First-principles data

BaAl2TiO6 (R32) by AM05 → calculated smallest direct gap 1.705 eV
Ta8C3N5 (Pmmm), Pmmm order with 54% unlike pairs by PBE → density of states within about 0.4 eV of the Fermi level 0.390 states/eV per atom, energy relative to the Pmmm order with 58% unlike pairs 24.03 meV/atom
Pb2CdSSe2 (Immm) by PBEsol → volume 25.6 Å³ per atom
Hf2Mo3N5 (R-3m) by MACE-MPA-0 (machine-learned potential) → formation energy -0.86 eV per atom
Ga2B2N3As (Pmm2) by rev-vdW-DF2 → density 4.092 g/cm³, mean distance to the nearest neighbour 1.719 Å, lattice constant a 3.083 Å, lattice constant b 6.769 Å, lattice constant c 5.407 Å, mean distance from the As site to its 3 nearest neighbours 1.983 Å
Ta (Im-3m) by r2SCAN → bulk modulus 204 GPa [observed: bulk modulus 200 GPa (bcc)]
GeSnSe4, sheet, +3.2% biaxial strain in its plane by LDA → electron affinity 6.04 eV
BaMg2P2 (P-3m1), +2.25% biaxial strain in the (0001) plane, other dimensions held by PBEsol → mean distance to the nearest neighbour 2.761 Å, shortest distance from Ba to its first shell of neighbours 3.283 Å, longest distance from Ba to its first shell of neighbours 3.283 Å
zinc blende SiSn, +2% uniaxial strain along [111], other dimensions held by PBE → mean distance to the nearest neighbour 2.640 Å, shortest distance from Si to its first shell of neighbours 2.640 Å, longest distance from Si to its first shell of neighbours 2.663 Å
VFeO2F2 (Pmc21) by PBE+U → largest spin moment on one atom 4.280 μB
AsSbSTe2, atomically thin sheet, +3.2% biaxial strain in its plane by PBE → calculated band gap 0.67 eV
Ni2P (P-62m), -2.4% uniaxial strain along [0001] by r2SCAN → density of states within about 0.2 eV of the Fermi level 0.551 states/eV per atom, uniaxial stress, positive in tension -3.419 GPa